rock-salt CsBr (Fm-3m): theory against experiment

Lattice constant a. Calculations give 7.2 Å with PBEsol, 7.318 Å with r2SCAN and 7.387 Å with PBE. In the lab it is 7.23 Å (β, rock-salt).